DFT results

[r2SCAN] CoTi in Immm: length of lattice vector a = 2.890 Å, lattice constant b = 3.990 Å, lattice parameter c = 13.56 Å, density = 6.805 g/cc, mean nearest-neighbor separation = 2.439 Å, mean nearest-neighbour (NN) distance of cobalt for a coordination number of 11 = 2.626 Å
[r2SCAN+rVV10] ordered In0.5Ga0.25Al0.25P in Pm, neutral missing gallium atom (site 1 of 2), 32-atom supercell, elemental reference states: formation energy E_f = 4.58 eV
[HISS] (010) Ga6Ag5Mg surface in C2/m, 13.2 Å thick layer: average DOS within approximately ±0.2 eV of the Fermi level = 0.297 states/eV per atom
[r2SCAN] ZrY2CaP4 in P2/m, neutral missing yttrium atom (site 1 of 2), 32 atoms per supercell: average DOS within approximately ±0.4 eV of the Fermi level = 0.323 states/eV per atom
[r2SCAN] (010) Pd4InSb3 surface in Imm2, 11.2 Å thick layer: average DOS within approximately ±0.2 eV of the Fermi level = 0.609 states/eV per atom
[OFR2] Mo4V3 in R-3: average DOS within approximately ±0.4 eV of the Fermi level = 0.760 states/eV per atom
[AM05] (11-20) AuNiPd2 surface in R-3m, 4.1 Å thick layer: magnetic moment = 0.36 μB per atom
[HSE06] (001) CuZrGe surface in P4/nmm, 20.0 Å thick layer (remark: doubtful: it includes the strain energy of another functional's geometry): E_surf = 2.02 J/m^2
[BEEF-vdW] Zn8PtCa3 in R-3m, indium atom occupying a zinc lattice site (6-fold site), 1-in-32 replacement (remark: doubtful: it includes the strain energy of another functional's geometry): substitution energy E_sub = 0.29 eV
[PBEsol] (100) AlZn3La surface in I4mm, 6.5 Å thick layer: average DOS within approximately ±0.2 eV of the Fermi level = 0.709 states/eV per atom
[PBEsol] MgGeP2O8 in C2/m, neutral H interstitial, 48-atom cell (remark: doubtful): total spin magnetic moment of the cell = 0.407 μ_B, maximum local spin moment = 0.045 μ_B
[r2SCAN+D4] Be3CdZn3S7 in R3m, neutral Li interstitial, 42-atom cell (remark: doubtful): total spin magnetic moment of the cell = 0.000 μ_B, maximum local spin moment = 0.000 μ_B